Within revPBE0, C₃In₅N (space group P6₃mc, hexagonal) ((10-10) in-plane biaxial strain of +1.5%) is found to have a calculated band gap of 0.26 eV.